Calculated properties

According to DFT-LDA, the point defect Al_Pd^× in Sr2PdAl in R3m (28 atoms per supercell, pure elements as reference) (remark: doubtful: it includes the strain energy of another functional's geometry) has a defect formation energy of 1.05 eV. According to N12, Ru substituting for Co in MnCo2Al in Fm-3m (1 in 16) has a density of states within about 0.4 eV of the Fermi level of 0.682 states/eV per atom, a spin polarisation near the Fermi level of 68.70 %, a net spin moment of the cell of 31.11 μB and a largest spin moment on one atom of 2.542 μB. At the rev-vdW-DF2 level, a nanosheet of Pt3SSe2Te3 in Cm (1L) (remark: doubtful) shows an electron affinity of 4.80 eV. At the DFT (PBEsol) level, the point defect Pt_Rh in KSrRhH6 in F-43m (1 of 8 replaced) (remark: doubtful: the moment doesn't fit the electron count, so bands are partly filled on this k-mesh) shows a net spin moment of the cell of 0.778 μB and a largest spin moment on one atom of 0.050 μB.